DFT results

Within SevenNet-0 (machine-learned potential), Sc3SeS2 (No. 71) (remark: without LO-TO splitting) is found to have a highest phonon wavenumber at q = 0 (without LO–TO splitting) of 275 cm^-1.

Within PBEsol, CaSr2O3 (No. 164) (remark: without LO-TO splitting) is found to have a highest phonon wavenumber at q = 0 (without LO–TO splitting) of 466 cm^-1.

Within rVV10, TiHf2S5Se (No. 8) (remark: without LO-TO splitting) is found to have a highest phonon wavenumber at q = 0 (without LO–TO splitting) of 326 cm^-1.

AlNiRuNb (No. 216) was studied in PBEsol (remark: without LO-TO splitting), where its highest phonon wavenumber at q = 0 (without LO–TO splitting) equals 299 cm^-1.

MnNiP (P4/nmm) was studied in PET-OMat-S (machine-learned potential) (remark: without LO-TO splitting), where its highest phonon wavenumber at q = 0 (without LO–TO splitting) equals 415 cm^-1.

Within PET-OMat-S (machine-learned potential), Al3Ga2IrSc3 (No. 189) (remark: without LO-TO splitting) is found to have a highest phonon wavenumber at q = 0 (without LO–TO splitting) of 359 cm^-1.

In3Cu2RhMg3 (No. 189) was studied in MACE-MPA-0 (machine-learned potential) (remark: without LO-TO splitting), where its highest phonon wavenumber at q = 0 (without LO–TO splitting) equals 256 cm^-1.

Al4CuNi2 (No. 160) was studied in PBEsol (remark: without LO-TO splitting), where its highest phonon wavenumber at q = 0 (without LO–TO splitting) equals 372 cm^-1.

ordered W0.5Mo0.5Si (No. 99) was studied in PET-OMat-S (machine-learned potential) (remark: without LO-TO splitting), where its highest phonon wavenumber at q = 0 (without LO–TO splitting) equals 379 cm^-1.

Sc6Sn2Si (P-62m) was studied in PBEsol (remark: without LO-TO splitting), where its highest phonon wavenumber at q = 0 (without LO–TO splitting) equals 334 cm^-1.

HgZnS2 (Pmc21) was studied in SevenNet-l3i5 (machine-learned potential) (remark: without LO-TO splitting), where its highest phonon wavenumber at q = 0 (without LO–TO splitting) equals 291 cm^-1.

LaHfNbN3 (P21/m) was studied in PBEsol (remark: without LO-TO splitting), where its highest phonon wavenumber at q = 0 (without LO–TO splitting) equals 615 cm^-1.